Computed values

* gas-phase DEA reaction SiF2Cl2 + e⁻ → SiFCl2 + F⁻: ωB97M-V//ωB97X-D3(BJ) (remark: not checked against measurements) thermochemical threshold energy at 0 K 3.44 eV
* gas-phase dissociative electron attachment e⁻ + W(tBu)Cl5 → W(tBu)Cl4 + Cl⁻: B2GP-PLYP-D3(BJ)//ωB97X-D3(BJ) (remark: not checked against measurements) thermochemical threshold energy at 0 K -1.42 eV
* the gas-phase dissociative ionization e⁻ + MoCl4(OtBu) → MoCl4 + OtBu⁺ (rearranged) + 2 e⁻: r2SCAN-D4//ωB97X-D3(BJ) (remark: not checked against measurements) thermochemical threshold energy at 0 K 8.44 eV
* gas-phase dissociative electron attachment e⁻ + Ru(CO)3(py) → Ru(CO)2(py)⁻ + CO, py: pyridine: ωB97M-V//ωB97X-D3(BJ) (remark: not checked against measurements) thermochemical threshold energy at 0 K 0.59 eV